formula & space group & case & theory & remark & result \\
\hline
Ba2MgAs2 & Cmc21 & (100) surface, 9.1 Å film & HSE12s & - & calculated E_g 1.0 eV \\
Cu4O3 & I41/amd & Ge substituting for Cu (4-fold site), 1 in 16 & r²SCAN & - & energy of substitution -0.3 eV \\
ordered Hf0.5Zr0.5S1.25Te0.75 & - & As incorporated on the S sublattice (As_S) (site 3 of 5) in a sheet, sublattice concentration 1/15 & HISS & doubtful & E_vac − E_F 5.9 eV \\
ZrRhSn & P-62c & Ag incorporated on the Rh sublattice (Ag_Rh) (9-fold site), sublattice concentration 1/12 & HSE & - & density of states N(E) averaged over approximately E_F ± 0.4 eV 0.263 states/eV per atom \\
La4Pt & I4/m & neutral C interstitial defect (C_i), simulation box of 25 atoms & GGA-PBEsol & - & density of states N(E) averaged over approximately E_F ± 0.4 eV 1.217 states/eV per atom \\
Au2Al & Pnma & - & GGA-PBEsol & - & lattice parameter a 6.780 Å; unit-cell edge length b 3.239 Å; cell length c 8.859 Å; crystallographic density D_x 14.37 g/cm³; average distance from each atom to its closest neighbor 2.646 Å; smallest interatomic separation 2.632 Å \\
Sr2SbBr & I41/amd & - & r2SCANh & - & calculated E_g 1.8 eV \\
In2HfO5 & - & (001) film, about 11 Å thick (on the ordered crystal's own axes), with V for the outermost In & PBEsol+SOC & - & net magnetization 0.2 μB per atom \\
V2W & I4/mmm & neutral vanadium vacancy (Vac_V), simulation box of 27 atoms & LDA & - & density of states N(E) averaged over approximately E_F ± 0.4 eV 1.237 states/eV per atom \\
Pt3Pd & P6_3/mmc & - & HSE & doubtful: it includes the strain energy of another functional's geometry & enthalpy of formation 0.0 eV per atom \\
La5Si2Te & Fmmm & neutral Te vacancy (V_Te), simulation box of 32 atoms & GGA-PBEsol & - & mean outward displacement of first-shell atoms from the defect site -0.064 Å; maximum host-atom displacement 0.575 Å \\
Ca4Pd3PtIn2 & P1 & - & HSE & - & calculated E_g 0.0 eV \\
Hf4Ir3RhCo4Ga4 & P-43m & - & PBEsol+DMFT & - & maximum PM-phase persistent d-shell moment 0.710 Bohr magnetons; largest unscreened (instantaneous) d-shell local moment 1.509 Bohr magnetons; quasi-particle mass in units of the bare band mass 2.067 \\
Ge2C & I4_1/amd & neutral O interstitial defect (O_i), simulation box of 30 atoms & HSE & - & density of states N(E) averaged over approximately E_F ± 0.4 eV 0.042 states/eV per atom \\
ZnO & - & Na incorporated on the Zn sublattice (Na_Zn), sublattice concentration 1/18 & HSE & doubtful & total magnetic moment per cell 0.250 Bohr magnetons; largest local spin magnetic moment μ_spin 0.030 Bohr magnetons \\
Te4O9 & R-3 & Bi substituting for Te (6-fold site), 1 in 8 & CAM-B3LYP & doubtful & total magnetic moment per cell 0.250 Bohr magnetons; largest local spin magnetic moment μ_spin 0.022 Bohr magnetons \\